{"compound": "4H-carborundum", "system": "complex formed by a H interstitial and an O interstitial, 4H polytype, charge 0, spin 1/2, about C1 symmetry, nucleus: C with 4 Si at 1.83 to 1.87 Å, 1.83 Å from the atom with the most spin", "method": "PBEsol on HSE06 geometries", "remark": "this charge is never the stable one", "¹³C Fermi contact term a [MHz]": 29.8, "axial component b of the carbon-13 hyperfine tensor (A∥ = a + 2b) [MHz]": 0.63, "integrated spin magnetization in the atom's Voronoi volume [electrons]": 0.025}